[MACE-MPA-0 (machine-learned potential)] K2AgAsSeS3 in No. 8: lowest Γ-point phonon frequency excluding acoustic modes (imaginary reported as negative) = 43.12 cm-1
[MACE-MPA-0 (machine-learned potential)] IrCoPb2 in P4/mmm: lowest Γ-point phonon frequency excluding acoustic modes (imaginary reported as negative) = 64.01 cm-1
[PET-OMat-S (machine-learned potential)] ordered Cd0.75Hg0.25S0.75Se0.25 in No. 38: lowest Γ-point phonon frequency excluding acoustic modes (imaginary reported as negative) = 27.43 cm-1
[MACE-MPA-0 (machine-learned potential)] Pb2TaO4 in I4/mmm: lowest Γ-point phonon frequency excluding acoustic modes (imaginary reported as negative) = -77.87 cm-1
[r2SCAN+D3(BJ)] ordered ZrS1.5Se0.5 in No. 42: lowest Γ-point phonon frequency excluding acoustic modes (imaginary reported as negative) = 76.07 cm-1
[r2SCAN] TaAs in No. 109: lowest Γ-point phonon frequency excluding acoustic modes (imaginary reported as negative) = 124.0 cm-1
[rVV10] C7H5IO2 in P21: lowest Γ-point phonon frequency excluding acoustic modes (imaginary reported as negative) = 27.45 cm-1
[HSE06] YGaSnSi in P4/mmm: lowest Γ-point phonon frequency excluding acoustic modes (imaginary reported as negative) = 55.07 cm-1
[PET-OMat-S (machine-learned potential)] CoV3P4 in No. 6: lowest Γ-point phonon frequency excluding acoustic modes (imaginary reported as negative) = 155.3 cm-1
[PET-MAD-S 1.6+D3(BJ) (machine-learned potential)] YHBrI in P-3m1: lowest Γ-point phonon frequency excluding acoustic modes (imaginary reported as negative) = 18.41 cm-1
[PBEsol] Co7Ni3 in No. 12: lowest Γ-point phonon frequency excluding acoustic modes (imaginary reported as negative) = 136.9 cm-1
[PET-OMAD-S (machine-learned potential)] In2CaGe in No. 225: lowest Γ-point phonon frequency excluding acoustic modes (imaginary reported as negative) = 77.83 cm-1
[PBEsol] SrZn2O3 in No. 71: lowest Γ-point phonon frequency excluding acoustic modes (imaginary reported as negative) = 85.39 cm-1, average ε_∞ = 4.649, mean long-wavelength refractive index = 2.156
[r2SCAN] LuRu2BP in Cmcm: lowest Γ-point phonon frequency excluding acoustic modes (imaginary reported as negative) = 87.54 cm-1
[PET-OMAD-S (machine-learned potential)] ordered TlAlSe0.5S1.5 in No. 12: lowest Γ-point phonon frequency excluding acoustic modes (imaginary reported as negative) = -27.48 cm-1
[SevenNet-l3i5 (machine-learned potential)] Sn7C7Si2 in No. 156 (remark: doubtful: it relaxed to a cell whose proportions differ from the given one's by over 8%): lowest Γ-point phonon frequency excluding acoustic modes (imaginary reported as negative) = -572.3 cm-1
[PET-OMat-S (machine-learned potential)] Pb2CdSn2S5 in No. 166: lowest Γ-point phonon frequency excluding acoustic modes (imaginary reported as negative) = 29.95 cm-1
[PET-OMAD-S (machine-learned potential)] Ag2CdSiSe2Te2 in Fmm2: lowest Γ-point phonon frequency excluding acoustic modes (imaginary reported as negative) = 26.95 cm-1
[rev-vdW-DF2] LiAsO2 in No. 129: lowest Γ-point phonon frequency excluding acoustic modes (imaginary reported as negative) = -370.9 cm-1, reflectance at 589 nm = 28.54 %, refractive index at a wavelength of 589 nm = 3.133, extinction coefficient at 589 nm = 0.676, refractive index at a wavelength of 193 nm = 1.657, extinction coefficient at 193 nm = 1.325
[rVV10] C6H15Cl3CuN2O in No. 33, at 1 GPa: lowest Γ-point phonon frequency excluding acoustic modes (imaginary reported as negative) = 34.77 cm-1
[EAM (force field)] Pd3Ni5 in No. 123: lowest Γ-point phonon frequency excluding acoustic modes (imaginary reported as negative) = 63.18 cm-1
[PBEsol] Sr2SH2 in No. 139: lowest Γ-point phonon frequency excluding acoustic modes (imaginary reported as negative) = 95.60 cm-1, average ε_∞ = 4.860, strong optical absorption onset E_onset at 10 μm⁻¹ = 3.416 eV, reflectance at 589 nm = 17.55 %, refractive index at a wavelength of 589 nm = 2.442, extinction coefficient at 589 nm = 0.000
[MACE-MPA-0 (machine-learned potential)] Zr2Si3C5 in No. 119: lowest Γ-point phonon frequency excluding acoustic modes (imaginary reported as negative) = 70.75 cm-1
[SevenNet-0 (machine-learned potential)] La3LuSc2O9 in No. 156: lowest Γ-point phonon frequency excluding acoustic modes (imaginary reported as negative) = 40.36 cm-1
[PET-OMat-S (machine-learned potential)] Zr3Co2Ga3 in No. 189: lowest Γ-point phonon frequency excluding acoustic modes (imaginary reported as negative) = 112.8 cm-1
[PET-MAD-S 1.6 (machine-learned potential)] Sc2Ag2Cu2InSn in No. 115: lowest Γ-point phonon frequency excluding acoustic modes (imaginary reported as negative) = 35.71 cm-1
[MACE-MPA-0 (machine-learned potential)] Y4PSe2O in P2/m: lowest Γ-point phonon frequency excluding acoustic modes (imaginary reported as negative) = 69.95 cm-1
[PBEsol] Ag2Co5Cu in Cmmm: lowest Γ-point phonon frequency excluding acoustic modes (imaginary reported as negative) = 38.02 cm-1
[MACE-MPA-0 (machine-learned potential)] ZrSi3C4 in No. 38: lowest Γ-point phonon frequency excluding acoustic modes (imaginary reported as negative) = 117.0 cm-1
[PBEsol] Ti6CoAu in No. 139: lowest Γ-point phonon frequency excluding acoustic modes (imaginary reported as negative) = 94.81 cm-1
[MACE-MPA-0 (machine-learned potential)] InAl3Sb2As2 in R3m: lowest Γ-point phonon frequency excluding acoustic modes (imaginary reported as negative) = 35.22 cm-1
[PBEsol] In3S4 in P-43m: lowest Γ-point phonon frequency excluding acoustic modes (imaginary reported as negative) = 58.96 cm-1